{"formula": "InGaZnO4", "sg": "P2/m", "case": "interstitial Ga, Ga and Zn ordered in rows, charge +2, spin 1/2, about Cs symmetry, nucleus: Ga with 5 O at 1.86 to 2.03 Å, 4.85 Å from the atom with the most spin", "xc": "HSE06 hybrid DFT", "remark": "this charge is never the stable one; the isotropic part lacks core polarization", "⁶⁹Ga A-tensor eigenvalue of least magnitude [MHz]": 43.4, "middle principal value of A(⁶⁹Ga) by magnitude [MHz]": 43.6, "⁶⁹Ga principal hyperfine coupling constant (largest in magnitude) [MHz]": 46.7}
{"formula": "β-Ga2O3", "case": "C incorporated on the O sublattice, charge +3, spin 1/2, on the O site with 3 Ga at a mean 1.91 Å, about C1 symmetry, nucleus: Ga with 4 O at 1.79 to 1.95 Å, 2.59 Å from the atom with the most spin", "xc": "HSE06 hybrid DFT", "remark": "this charge is never the stable one; the isotropic part lacks core polarization", "⁶⁹Ga A-tensor eigenvalue of least magnitude [MHz]": 88.7, "middle principal value of A(⁶⁹Ga) by magnitude [MHz]": 92.2, "⁶⁹Ga principal hyperfine coupling constant (largest in magnitude) [MHz]": 108}
{"formula": "wurtzite GaN", "sg": "P63mc", "case": "Al on Ga's site next to a vacancy of Ga, charge -1, spin 1, about C1 symmetry, nucleus: Ga with 4 N at 1.92 to 1.96 Å, 1.92 Å from the atom with the most spin, the 3rd highest in isotropic coupling's size of 3 such", "xc": "HSE06 hybrid DFT", "remark": "the isotropic part lacks core polarization", "⁶⁹Ga A-tensor eigenvalue of least magnitude [MHz]": -48.6, "middle principal value of A(⁶⁹Ga) by magnitude [MHz]": -50.2, "⁶⁹Ga principal hyperfine coupling constant (largest in magnitude) [MHz]": -50.8}
{"formula": "cubic GaAs", "case": "N interstitial, charge 0, spin 1/2, about C2v symmetry, nucleus: Ga with 4 As at 2.43 to 2.45 Å, 5.8 Å from the atom with the most spin, mean of 4 alike", "xc": "HSE06 hybrid DFT", "remark": "the isotropic part lacks core polarization", "⁶⁹Ga A-tensor eigenvalue of least magnitude [MHz]": 18.8, "middle principal value of A(⁶⁹Ga) by magnitude [MHz]": 19.0, "⁶⁹Ga principal hyperfine coupling constant (largest in magnitude) [MHz]": 26.5}
{"formula": "zinc-blende GaP", "case": "Ga-site vacancy, charge -2, spin 1/2, about C3v symmetry, nucleus: Ga with 4 P at 2.33 to 2.40 Å, 5.8 Å from the atom with the most spin, mean of 3 alike", "xc": "HSE06 hybrid DFT", "remark": "the isotropic part lacks core polarization", "⁶⁹Ga A-tensor eigenvalue of least magnitude [MHz]": 26.6, "middle principal value of A(⁶⁹Ga) by magnitude [MHz]": 27.0, "⁶⁹Ga principal hyperfine coupling constant (largest in magnitude) [MHz]": 37.6}